r2SCAN run on Cu2MnGa (space group Fm-3m) finished: lowest optical phonon frequency at Γ (imaginary shown as negative) = 149.3 cm-1